DFT results

With LAK on r2SCAN geometries, we obtain for a Ga atom (neighbours O at 1.88, 1.89, 1.94, 1.98 and 1.99 Å; nearest metal Ga at 2.80 Å; 2.9 Å from the defect) at interstitial H (charge 0; as H on metal; nearest metals Ga at 2.1 Å, Ga at 2.2 Å, Ga at 2.9 Å, Ga at 2.9 Å and In at 3.1 Å) in amorphous oxide of In and Ga in the atomic ratio 1:5 (remark: a learned potential made the glass; the structure isn't a minimum in HSE06; the isotropic part lacks core polarization; this form is never the stable one in HSE06) an a_iso for ⁶⁹Ga of -33.8 MHz, a gallium-69 principal hyperfine value of least magnitude of -33.1 MHz, an intermediate-magnitude ⁶⁹Ga A-tensor principal component of -33.7 MHz and a largest-magnitude principal value of the ⁶⁹Ga hyperfine tensor of -34.5 MHz.

Calculations on a Ga atom (neighbours O at 1.83, 1.85 and 1.93 Å; nearest metal Ga at 2.89 Å; 1.81 Å from the defect) with the most spin in its sphere at an O vacancy holding one H (charge 0; as H on metal; the missing O was bonded to 1 In and 2 Ga; nearest metals Ga at 1.8 Å, Ga at 1.9 Å, In at 2.2 Å, Ga at 3.5 Å and Ga at 3.8 Å) in a-In–Ga–Zn–O with cation ratio In:Ga:Zn = 2:3:1 with LAK on r2SCAN geometries (remark: not checked against measurements; a learned potential made the glass; the isotropic part lacks core polarization; this form is never the stable one in HSE06) yield an a_iso for ⁶⁹Ga of 1499 MHz, a gallium-69 principal hyperfine value of least magnitude of 1434 MHz, an intermediate-magnitude ⁶⁹Ga A-tensor principal component of 1436 MHz and a largest-magnitude principal value of the ⁶⁹Ga hyperfine tensor of 1625 MHz.

Calculations on a Ga atom (neighbours O at 1.82, 1.85, 1.88 and 1.88 Å; nearest metal Ga at 2.90 Å; 3.18 Å from the defect) at an O vacancy holding one H (charge 0; as H on metal; the missing O was bonded to 3 Ga; nearest metals Ga at 1.8 Å, Ga at 1.8 Å, Ga at 2.5 Å, Ga at 3.1 Å and Ga at 3.4 Å) in Ga2O3 with an amorphous structure with LAK on r2SCAN geometries (remark: not checked against measurements; a learned potential made the glass; the isotropic part lacks core polarization; this form is never the stable one in HSE06) yield an a_iso for ⁶⁹Ga of 89.0 MHz, a gallium-69 principal hyperfine value of least magnitude of 84.0 MHz, an intermediate-magnitude ⁶⁹Ga A-tensor principal component of 85.0 MHz and a largest-magnitude principal value of the ⁶⁹Ga hyperfine tensor of 97.0 MHz.

With r2SCAN meta-GGA, we obtain for a Ga atom (neighbours O at 1.82, 1.85, 1.86 and 1.93 Å; nearest metal Zn at 2.88 Å; 4.16 Å from the defect) at an O vacancy (charge +1; the missing O was bonded to 2 In and 1 Ga; nearest metals Ga at 1.9 Å, In at 2.1 Å, In at 3.0 Å, Ga at 3.7 Å and Ga at 3.7 Å) in amorphous InGaZnO4 (remark: not checked against measurements; a learned potential made the glass; it may ionize in a larger cell; this method's Ga and In couplings were 30 to 70% too small in two measured radicals; the isotropic part lacks core polarization; this form is never the stable one in HSE06) an a_iso for ⁶⁹Ga of 161 MHz, a gallium-69 principal hyperfine value of least magnitude of 156 MHz, an intermediate-magnitude ⁶⁹Ga A-tensor principal component of 157 MHz and a largest-magnitude principal value of the ⁶⁹Ga hyperfine tensor of 170 MHz.

With LAK on r2SCAN geometries, we obtain for a Ga atom (neighbours O at 1.91, 1.91, 1.95, 1.98 and 2.04 Å; H at 1.91 Å; nearest metal Ga at 2.79 Å; 1.91 Å from the defect) at interstitial H (charge 0; as H on metal; nearest metals Zn at 1.7 Å, Ga at 1.9 Å, Ga at 2.6 Å, Zn at 2.8 Å and Ga at 3.4 Å) in amorphous oxide of Ga and Zn in the atomic ratio 2:1 (remark: a learned potential made the glass; the structure isn't a minimum in HSE06; the isotropic part lacks core polarization; this form is never the stable one in HSE06) an a_iso for ⁶⁹Ga of -129 MHz, a gallium-69 principal hyperfine value of least magnitude of -109 MHz, an intermediate-magnitude ⁶⁹Ga A-tensor principal component of -137 MHz and a largest-magnitude principal value of the ⁶⁹Ga hyperfine tensor of -140 MHz.

With HSE06 on r2SCAN geometries, we obtain for a Ga atom (neighbours O at 1.84, 1.84, 1.84 and 1.86 Å; nearest metal Zn at 3.08 Å; 4.78 Å from the defect) at an O vacancy holding two H (charge +1; as H2; the missing O was bonded to 2 Ga and 2 Zn; nearest metals Ga at 1.9 Å, Zn at 2.4 Å, Zn at 3.0 Å, Zn at 3.0 Å and Ga at 3.1 Å) in amorphous oxide of Ga and Zn in the atomic ratio 1:1 (remark: not checked against measurements; a learned potential made the glass; this method's Ga and In couplings were 30 to 70% too small in two measured radicals; the isotropic part lacks core polarization; this form is never the stable one in HSE06) an a_iso for ⁶⁹Ga of 250 MHz, a gallium-69 principal hyperfine value of least magnitude of 243 MHz, an intermediate-magnitude ⁶⁹Ga A-tensor principal component of 243 MHz and a largest-magnitude principal value of the ⁶⁹Ga hyperfine tensor of 264 MHz.

With HSE06 on r2SCAN geometries, we obtain for a Ga atom (neighbours O at 1.79, 1.79 and 1.83 Å; nearest metal In at 2.90 Å; 2.42 Å from the defect) at an O vacancy (charge +1; the missing O was bonded to 2 Ga and 1 Zn; nearest metals Zn at 2.0 Å, Ga at 2.3 Å, Ga at 2.4 Å, Ga at 3.0 Å and In at 3.4 Å) in a-In–Ga–Zn–O with cation ratio In:Ga:Zn = 1:3:2 (remark: not checked against measurements; a learned potential made the glass; this method's Ga and In couplings were 30 to 70% too small in two measured radicals; the isotropic part lacks core polarization; this form is never the stable one in HSE06) an a_iso for ⁶⁹Ga of 765 MHz, a gallium-69 principal hyperfine value of least magnitude of 715 MHz, an intermediate-magnitude ⁶⁹Ga A-tensor principal component of 720 MHz and a largest-magnitude principal value of the ⁶⁹Ga hyperfine tensor of 859 MHz.

With LAK on r2SCAN geometries, we obtain for a Ga atom (neighbours O at 1.85, 1.92, 1.93, 1.98 and 2.02 Å; nearest metal Ga at 2.79 Å; 4.83 Å from the defect) at an O vacancy (charge +1; the missing O was bonded to 3 Ga and 1 Zn; nearest metals Ga at 1.6 Å, Ga at 1.9 Å, Zn at 2.6 Å, Ga at 2.8 Å and Ga at 3.6 Å) in amorphous oxide of Ga and Zn in the atomic ratio 5:1 (remark: not checked against measurements; a learned potential made the glass; the isotropic part lacks core polarization; this form is never the stable one in HSE06) an a_iso for ⁶⁹Ga of 14.9 MHz, a gallium-69 principal hyperfine value of least magnitude of 13.9 MHz, an intermediate-magnitude ⁶⁹Ga A-tensor principal component of 14.0 MHz and a largest-magnitude principal value of the ⁶⁹Ga hyperfine tensor of 16.9 MHz.

Calculations on a Ga atom (neighbours O at 1.82, 1.83 and 1.90 Å; nearest metal Ga at 3.15 Å; 1.87 Å from the defect) with the most spin in its sphere at an O vacancy (charge +1; the missing O was bonded to 3 Ga; nearest metals Ga at 1.9 Å, Ga at 2.1 Å, Ga at 2.3 Å, Ga at 3.3 Å and In at 3.4 Å) in amorphous In-Ga oxide (In:Ga = 1:1) with r2SCAN meta-GGA (remark: not checked against measurements; a learned potential made the glass; the structure isn't a minimum in HSE06; it may ionize in a larger cell; this method's Ga and In couplings were 30 to 70% too small in two measured radicals; the isotropic part lacks core polarization; this form is never the stable one in HSE06) yield an a_iso for ⁶⁹Ga of 1650 MHz, a gallium-69 principal hyperfine value of least magnitude of 1591 MHz, an intermediate-magnitude ⁶⁹Ga A-tensor principal component of 1593 MHz and a largest-magnitude principal value of the ⁶⁹Ga hyperfine tensor of 1765 MHz.

With HSE06 on r2SCAN geometries, we obtain for a Ga atom (neighbours O at 1.86, 1.88, 1.88, 2.10 and 2.12 Å; nearest metal Ga at 2.88 Å; 5.93 Å from the defect) at an O vacancy holding one H (charge 0; as H on metal; the missing O was bonded to 2 Ga; nearest metals Ga at 1.8 Å, Ga at 2.5 Å, Zn at 2.7 Å, Ga at 2.8 Å and Zn at 3.0 Å) in a-In–Ga–Zn–O with cation ratio In:Ga:Zn = 1:4:1 (remark: not checked against measurements; a learned potential made the glass; this method's Ga and In couplings were 30 to 70% too small in two measured radicals; the isotropic part lacks core polarization; this form is never the stable one in HSE06) an a_iso for ⁶⁹Ga of 63.1 MHz, a gallium-69 principal hyperfine value of least magnitude of 60.5 MHz, an intermediate-magnitude ⁶⁹Ga A-tensor principal component of 60.8 MHz and a largest-magnitude principal value of the ⁶⁹Ga hyperfine tensor of 68.1 MHz.

With HSE06 on r2SCAN geometries, we obtain for a Ga atom (neighbours O at 1.80, 1.83 and 1.93 Å; nearest metal Zn at 2.78 Å; 1.67 Å from the defect) with the most spin in its sphere at an O vacancy (charge +1; the missing O was bonded to 1 In, 1 Ga and 2 Zn; nearest metals Ga at 1.7 Å, Zn at 2.1 Å, Zn at 2.2 Å, In at 2.4 Å and Zn at 3.5 Å) in a-In–Ga–Zn–O with cation ratio In:Ga:Zn = 4:2:3 (remark: not checked against measurements; a learned potential made the glass; this method's Ga and In couplings were 30 to 70% too small in two measured radicals; the isotropic part lacks core polarization; this form is never the stable one in HSE06) an a_iso for ⁶⁹Ga of 1818 MHz, a gallium-69 principal hyperfine value of least magnitude of 1745 MHz, an intermediate-magnitude ⁶⁹Ga A-tensor principal component of 1749 MHz and a largest-magnitude principal value of the ⁶⁹Ga hyperfine tensor of 1961 MHz.

With r2SCAN meta-GGA, we obtain for a Ga atom (neighbours O at 1.81, 1.84, 1.87 and 1.89 Å; nearest metal Zn at 2.84 Å; 4.74 Å from the defect) at an O vacancy (charge +1; the missing O was bonded to 1 Ga and 2 Zn; nearest metals Zn at 1.5 Å, Zn at 1.8 Å, Ga at 2.9 Å, Zn at 3.0 Å and Zn at 3.5 Å) in amorphous Ga-Zn oxide (Ga:Zn = 1:5) (remark: not checked against measurements; a learned potential made the glass; it may ionize in a larger cell; this method's Ga and In couplings were 30 to 70% too small in two measured radicals; the isotropic part lacks core polarization; this form is never the stable one in HSE06) an a_iso for ⁶⁹Ga of 74.4 MHz, a gallium-69 principal hyperfine value of least magnitude of 72.1 MHz, an intermediate-magnitude ⁶⁹Ga A-tensor principal component of 72.2 MHz and a largest-magnitude principal value of the ⁶⁹Ga hyperfine tensor of 78.8 MHz.